Simulation summary

At the rigid-ion Morse (force field) level, trigonal BaAl₂Sn₂O₈ [P-3, No. 147] (remark: without LO-TO splitting) shows a maximum zone-center phonon frequency (no LO-TO splitting) of 886 1/cm.

At the MACE-MPA-0 (machine-learned potential) level, trigonal CaMg₂Hf₉P₃ [P-3m1, No. 164] (remark: without LO-TO splitting) shows a maximum zone-center phonon frequency (no LO-TO splitting) of 462 1/cm.

At the WC level, tetragonal LaSr₃Pd [I4mm, No. 107] (remark: without LO-TO splitting) shows a maximum zone-center phonon frequency (no LO-TO splitting) of 157 1/cm.

At the PET-OMat-S (machine-learned potential) level, trigonal HgCd₅S₂Te₄ [P3m1, No. 156] (remark: without LO-TO splitting) shows a maximum zone-center phonon frequency (no LO-TO splitting) of 256 1/cm.

According to PBEsol, Fr2SnH6 [P-3m1] (remark: without LO-TO splitting) has a maximum zone-center phonon frequency (no LO-TO splitting) of 1516 1/cm.

At the rVV10 level, CH7Al3O [P-1] (remark: without LO-TO splitting) shows a maximum zone-center phonon frequency (no LO-TO splitting) of 2069 1/cm.

According to r²SCAN, cubic Li₂NiIn [F-43m, No. 216] (remark: without LO-TO splitting) has a maximum zone-center phonon frequency (no LO-TO splitting) of 408 1/cm.

At the SevenNet-0 (machine-learned potential) level, MnAc2O4 [I4/mmm] (remark: without LO-TO splitting) shows a maximum zone-center phonon frequency (no LO-TO splitting) of 592 1/cm.

According to MACE-MPA-0 (machine-learned potential), orthorhombic MnFePtNi₅ [Amm2, No. 38] (remark: without LO-TO splitting) has a maximum zone-center phonon frequency (no LO-TO splitting) of 269 1/cm.

At the PET-MAD-S 1.6 (machine-learned potential) level, tetragonal Ba₂Li₂STeF₂ [P4mm, No. 99] (remark: without LO-TO splitting) shows a maximum zone-center phonon frequency (no LO-TO splitting) of 394 1/cm.

According to PBEsol, α-niobium dioxide [I4₁/a, No. 88] (remark: without LO-TO splitting) has a maximum zone-center phonon frequency (no LO-TO splitting) of 747 1/cm.

At the PET-OMat-S (machine-learned potential) level, tetragonal Fe₃Rh₅ [P4/mmm, No. 123] (remark: without LO-TO splitting) shows a maximum zone-center phonon frequency (no LO-TO splitting) of 272 1/cm.

According to PET-OMat-S (machine-learned potential), orthorhombic Bi₂S₂Te [Immm, No. 71] (remark: without LO-TO splitting) has a maximum zone-center phonon frequency (no LO-TO splitting) of 204 1/cm.

According to PBEsol, Fr3HF2 [P-3m1] (remark: without LO-TO splitting) has a maximum zone-center phonon frequency (no LO-TO splitting) of 664 1/cm.

According to HSE06, tetragonal FeNiAl₂ [P4/mmm, No. 123] (remark: doubtful: differences from other cells or methods may come from unequal k-meshes, smearings or other settings; without LO-TO splitting) has a maximum zone-center phonon frequency (no LO-TO splitting) of 428 1/cm.

At the SevenNet-l3i5 (machine-learned potential) level, trigonal BaSrSc₄O₈ [P-31m, No. 162] (remark: without LO-TO splitting) shows a maximum zone-center phonon frequency (no LO-TO splitting) of 778 1/cm.

At the MACE-MPA-0+D3(BJ) (machine-learned potential) level, trigonal Sn₃S₂Se₄ [P3m1, No. 156] (remark: without LO-TO splitting) shows a maximum zone-center phonon frequency (no LO-TO splitting) of 305 1/cm.

At the PET-OMat-S (machine-learned potential) level, monoclinic Al₄AsP₃S₈Se₈ [C2, No. 5] (remark: without LO-TO splitting) shows a maximum zone-center phonon frequency (no LO-TO splitting) of 526 1/cm.

According to PBEsol, tetragonal SrNi₂SiGe [I4mm, No. 107] (remark: without LO-TO splitting) has a maximum zone-center phonon frequency (no LO-TO splitting) of 351 1/cm.

At the PET-OMAD-S (machine-learned potential) level, hexagonal Nb₅Ta [P-62m, No. 189] (remark: without LO-TO splitting) shows a maximum zone-center phonon frequency (no LO-TO splitting) of 203 1/cm.

At the MACE-MPA-0+D3(BJ) (machine-learned potential) level, tetragonal LuHf₂NbO₈ [I-4m2, No. 119] (remark: without LO-TO splitting) shows a maximum zone-center phonon frequency (no LO-TO splitting) of 936 1/cm.

At the HSE06 level, α-magnesium pyrovanadate (uniaxial strain ε = -1% along [010]) (remark: without LO-TO splitting) shows a maximum zone-center phonon frequency (no LO-TO splitting) of 1037 1/cm.

At the GFN1-xTB (tight binding) level, orthorhombic Ga₃AlNP₃ [Amm2, No. 38] (remark: without LO-TO splitting) shows a maximum zone-center phonon frequency (no LO-TO splitting) of 364 1/cm.

According to PET-OMat-S (machine-learned potential), rhombohedral CsBiS₂ [R3m, No. 160] (remark: without LO-TO splitting) has a maximum zone-center phonon frequency (no LO-TO splitting) of 242 1/cm.